Compound & Space group & System & Functional & Remark & Result \\
\hline
diffusion of the pair of substitutional Cl and a vacancy on Ir sites along the Σ3 (112)[1-10] symmetric tilt grain boundary in CsCl-type IrAl & - & - & PBEsol & not checked against measurements; a path might leave an antisite behind; a lower path may exist & migration barrier along [11$\bar{1}$] 5.55 eV; migration barrier along the easiest direction, referenced to bulk 0.25 eV; migration barrier in the easiest direction minus the bulk's, plus the segregation energy -1.25 eV \\
orthorhombic TiSi$_{2}$ (titanium disilicide) & Fddd, No. 70 & vacancy-assisted osmium migration, substitutional on the Ti site, paired with V_Ti, lattice parameters a < b < c & RPBE on r2SCAN geometries & not checked against measurements; activation energies built on it missed their lab check & migration energy along [011] 4.15 eV; upper bound on the 3D migration barrier 4.46 eV; highest saddle-point energy for solute jumps, relative to the most stable solute–vacancy pair 4.15 eV \\
orthorhombic Mo$_{2}$C (dimolybdenum carbide) & Pbcn, No. 60 & interstitial vanadium diffusion, cell edges ordered a < c < b & PBEsol on r2SCAN geometries & not checked against measurements & migration energy along [001] 1.03 eV; migration energy for three-dimensional diffusion 1.68 eV; solution energy at the highest saddle point, relative to bulk V 5.04 eV \\
orthorhombic TiSi (titanium monosilicide) & Pnma, No. 62 & vacancy-assisted gallium migration, replacing silicon, paired with a silicon vacancy, with b < c < a & optB86b-vdW on r2SCAN geometries & not checked against measurements; activation energies built on it missed their lab check & migration energy along [100] 2.78 eV; upper bound on the 3D migration barrier 2.89 eV; highest saddle-point energy for solute jumps, relative to the most stable solute–vacancy pair 2.66 eV \\
tetragonal MoSi$_{2}$ (molybdenum disilicide) & I4/mmm, No. 139 & vacancy-assisted iridium migration, replacing molybdenum, with a molybdenum-site vacancy as its partner & r²SCAN & not checked against measurements; an upper bound; activation energies built on it missed their lab check & barrier to migration parallel to the (001) plane 6.24 eV; upper bound on the 3D migration barrier 9.14 eV; highest saddle-point energy for solute jumps, relative to the most stable solute–vacancy pair 4.40 eV \\
cubic HfC (hafnium carbide) & Fm$\bar{3}$m, No. 225 & vacancy-assisted aluminum migration, replacing carbon, with a carbon-site vacancy as its partner & RPBE on r2SCAN geometries & not checked against measurements; activation energies built on it missed their lab check & migration energy for three-dimensional diffusion 2.72 eV; highest saddle-point energy for solute jumps, relative to the most stable solute–vacancy pair 1.50 eV \\
cubic ZrC (zirconium carbide) & Fm$\bar{3}$m, No. 225 & $\mathrm{Si_{i}}$ migration & HSE06 on r2SCAN geometries & not checked against measurements; a hybrid on so coarse a k-mesh is unreliable in a metal & migration energy for three-dimensional diffusion 2.55 eV \\
diffusion of the pair of substitutional Sn and a vacancy on Si sites along the (114)[1-10] symmetric tilt grain boundary in C11b WSi2 & - & - & PBEsol & not checked against measurements & migration barrier along [1$\bar{1}$0] 2.92 eV; migration barrier along [22$\bar{1}$] 3.67 eV \\
3C-silicon carbide & - & vacancy-assisted diffusion of substitutional aluminum on silicon sites, path: the lowest for long-range travel, charge -1 & r²SCAN & a change of spin could lower the barrier; the pair may not be bound; not checked against measurements & migration barrier 4.57 eV; volume of migration, defined as +∂E$_{m}$/∂p 11.3 Å3; strain derivative of the migration barrier for biaxial strain in the (001) plane (tensile positive), minimum over orientations -340 meV/%; biaxial strain sensitivity of the activation energy for migration, (001) plane, tension positive, signed maximum over orientations 26 meV/%; minimum strain derivative of the migration barrier over orientations, uniaxial stress along [110] (tensile strain positive) -187 meV/%; upper limit over orientations of the slope of hopping barrier versus tensile strain, uniaxial loading along [110] 46 meV/% \\
cubic NbC (niobium carbide) & Fm$\bar{3}$m, No. 225 & vacancy-assisted zirconium migration, replacing niobium, with a niobium-site vacancy as its partner & PBEsol on r2SCAN geometries & not checked against measurements; the ideal crystal is unstable in this method; activation energies built on it missed their lab check & migration energy for three-dimensional diffusion 5.28 eV; highest saddle-point energy for solute jumps, relative to the most stable solute–vacancy pair 5.18 eV \\
diffusion of the interstitial C along the coincidence interface of tetragonal MoSi2(110) with Ru(0001) & - & surface cell ratio 7:19, misorientation 4.2°, Ru strain ε1 = 1.6%, ε2 = 1.3% & r²SCAN & this method missed its lab check; an idealized interface & migration barrier along [$\bar{1}$11] 1.45 eV; in-plane migration barrier perpendicular to [$\bar{1}$11] 1.45 eV; migration barrier along the easiest direction, referenced to bulk 0.93 eV; migration barrier in the easiest direction minus the bulk's, plus the segregation energy -2.58 eV \\
tetragonal IrO$_{2}$ (iridium oxide) & P4$_{2}$/mnm, No. 136 & $\mathrm{Re_{i}}$ migration & PBEsol on r2SCAN geometries & not checked against measurements & migration energy along [001] 0.72 eV; migration energy for three-dimensional diffusion 1.39 eV; solution energy at the highest saddle point, relative to bulk Re 5.20 eV; true interstitial energy above the ground-state configuration on a host lattice site 0.29 eV; E$_{m}$ for the direct interstitial mechanism, solute never residing on a host site 0.43 eV \\
BN & F-43m & Sb migration by the interstitial mechanism, path: the lowest for long-range travel, charge +3 & r²SCAN & depends on the cell's size; not checked against measurements & migration barrier 6.22 eV \\
diffusion of the pair of substitutional W and a vacancy on Al sites along the Σ5 (310)[001] symmetric tilt grain boundary in CsCl-type RhAl & - & - & PBEsol & not checked against measurements & migration barrier along [1$\bar{3}$0] 4.51 eV \\
rutile tin dioxide & - & vacancy-assisted diffusion of substitutional sulfur on oxygen sites, path: the lowest for long-range travel along one line, charge +2 & HSE06 & not checked against measurements & migration barrier 2.31 eV \\
trigonal Ta$_{2}$C (tantalum hemicarbide) & P$\bar{3}$m1, No. 164 & $\mathrm{Re_{i}}$ migration & optB86b-vdW on r2SCAN geometries & not checked against measurements & barrier to migration parallel to the (001) plane 2.69 eV; upper bound on the 3D migration barrier 3.44 eV; solution energy at the highest saddle point, relative to bulk Re 9.78 eV \\
cubic Ag (silver) & Fm$\bar{3}$m, No. 225 & vacancy-assisted lithium migration, replacing silver, with a silver-site vacancy as its partner & RPBE on r2SCAN geometries & not checked against measurements & migration energy for three-dimensional diffusion 0.54 eV; highest saddle-point energy for solute jumps, relative to the most stable solute–vacancy pair 0.31 eV; solute–vacancy binding energy (positive = attractive) 0.00 eV \\
cubic Sc2O3 & Ia-3 & Cu migration by the interstitial mechanism, path: the lowest for long-range travel, charge +2 & r²SCAN & not checked against measurements & migration barrier 0.74 eV \\
rhombohedral lanthanum aluminate & - & $\mathrm{Br_{i}}$ migration, path: the lowest for long-range travel, charge +1 & HSE06 & an unconfirmed saddle; not checked against measurements & migration barrier 1.92 eV \\
orthorhombic ZrSi$_{2}$ (zirconium disilicide) & Cmcm, No. 63 & vacancy-assisted gold migration, on Zr's site, paired with a Zr vacancy, axes c < a < b & r²SCAN & not checked against measurements; activation energies built on it missed their lab check & migration energy along [100] 3.50 eV; highest saddle-point energy for solute jumps, relative to the most stable solute–vacancy pair 3.50 eV \\
cubic Ta (tantalum) & Im$\bar{3}$m, No. 229 & $\mathrm{Pd_{i}}$ migration & optB86b-vdW on r2SCAN geometries & not checked against measurements; activation energies built on it missed their lab check & migration energy for three-dimensional diffusion 0.15 eV \\
cubic RuTi & Pm$\bar{3}$m, No. 221 & vacancy-assisted calcium migration, initial configuration Ca on Ru site plus V(Ru), ground-state pair has Ca shifted to the Ti site & optB86b-vdW on r2SCAN geometries & not checked against measurements; a structure wasn't relaxed in its final electronic state; an upper bound; activation energies built on it missed their lab check & migration energy for three-dimensional diffusion 4.04 eV; highest saddle-point energy for solute jumps, relative to the most stable solute–vacancy pair 1.27 eV \\
orthorhombic MoN (molybdenum mononitride) & Pnma, No. 62 & vacancy-assisted bismuth migration, replacing molybdenum, paired with a molybdenum vacancy, with b < c < a & PBEsol on r2SCAN geometries & not checked against measurements; the perfect host can distort, which makes this less sure; a structure wasn't relaxed in its final electronic state; activation energies built on it missed their lab check & migration energy along [010] 3.38 eV; upper bound on the 3D migration barrier 3.86 eV; highest saddle-point energy for solute jumps, relative to the most stable solute–vacancy pair 0.47 eV \\
zinc-blende ZnS & F-43m & Cu migration by the vacancy mechanism, path: the lowest for long-range travel, on Zn's site, paired with a vacancy of Zn, charge -2 & r²SCAN & not checked against measurements & migration barrier 1.29 eV; volume of migration, defined as +∂E$_{m}$/∂p -3.2 Å3; strain derivative of the migration barrier for biaxial strain in the (001) plane (tensile positive), minimum over orientations -8 meV/%; biaxial strain sensitivity of the activation energy for migration, (001) plane, tension positive, signed maximum over orientations 53 meV/%; minimum strain derivative of the migration barrier over orientations, uniaxial stress along [110] (tensile strain positive) -20 meV/%; upper limit over orientations of the slope of hopping barrier versus tensile strain, uniaxial loading along [110] 33 meV/% \\